First-principles data

crystal; space group; case; functional; remark; work function φ [eV]
SrPt2SnAs (100) surface; P2_1/m, #11; 9.1 Å thin film; rMS-RPBEl; -; 3.79
Fe6Co2N (101) surface; I4/mmm, #139; 8.2 Å thin film; GGA-PBEsol; -; 4.89
Ag3Cu (110) surface; P4/mmm, #123; 8.0 Å thin film; WC; -; 4.14
TaAuAg (110) surface; P4/nmm, #129; 4.0 Å thin film; r²SCAN+SOC; -; 4.38
Hf2VPt (110) surface; P4/mmm, #123; 4.6 Å thin film; GGA-PBEsol; -; 4.02
TaWS4; Pmmn, #59; sheet, number of layers: 2; r²SCAN+D3(BJ); -; 6.03
Ti2ZrMoC4 (11-20) surface; R3m, #160; 4.7 Å thin film; HSE; -; 4.06
PdZn8 (110) surface; I4/mmm, #139; 11.5 Å thin film; r²SCAN; -; 4.39
YScAgCu; P4mm; (110) surface, 11.9 Å film; HSE; -; 3.36
Ni3Cu (11-20) surface; R-3m, #166; 7.4 Å thin film; r²SCAN; -; 4.23
Ca3Sn (0001) surface; P6_3/mmc, #194; 11.1 Å thin film; mBEEF; -; 3.19
ZrRuAl; P-62m; (10-10) surface, 21.0 Å film; HSE; -; 3.86
Fe2Al3 (001) surface; I4/mmm, #139; 7.1 Å thin film; WC; -; 3.09
Y2TeSe (11-20) surface; P6_3/mmc, #194; 6.1 Å thin film; GGA-PBEsol; -; 2.97
MgHfNiCu; F-43m; (110) surface, 4.4 Å film; GGA-PBEsol; -; 3.83
Pt5Ag6 (001) surface; C2/m, #12; 13.3 Å thin film; r²SCAN; doubtful; 4.71
BaMgAg2In (100) surface; I-4m2, #119; 9.0 Å thin film; GGA-PBEsol; -; 3.31
SrNi4P2; -; (001) film, about 9 Å thick (on the ordered crystal's own axes); N12; -; 3.26
SrRh2Zn2; I4/mmm; (100) surface, 8.5 Å film; HSE; -; 3.63
TiSn2; Fddd; (010) surface, 4.8 Å film; GAM; -; 3.67
Ca5Zn4Ga (101) surface; P4/mmm, #123; 7.1 Å thin film; GGA-PBEsol; -; 3.17
CrCo2 (010) surface; Cmcm, #63; 12.8 Å thin film; WC; doubtful; 4.84
RhPdBi4 (101) surface; P4/mmm, #123; 15.4 Å thin film; r²SCAN+SOC; -; 4.17
CrRu2Zn (110) surface; P4/mmm, #123; 4.1 Å thin film; HISS; doubtful; 4.76
BaFeRhAs2 (100) surface; I-4m2, #119; 7.9 Å thin film; HSE; -; 3.64
IrAl3 (001) surface; Cmcm, #63; 16.9 Å thin film; MS-B86bl; -; 4.23
Cs4PtO4 (010) surface; C2/m, #12; 9.9 Å thin film; LDA; -; 3.34
TiNb2Mo (110) surface; Fm-3m, #225; 4.5 Å thin film; SG4; -; 4.30
Ta2Nb2CN3; P-3m1; (11-20) surface, 4.6 Å film; HSE12; -; 4.04
Fe2Sb3 (10-11) surface; R-3c, #167; 7.8 Å thin film; GGA-PBEsol; -; 4.54
HfTaSi (001) surface; I4/mmm, #139; 14.5 Å thin film; HSEsol; -; 3.30
Fe3Co (100) surface; P4/nmm, #129; 4.2 Å thin film; HSE; -; 3.60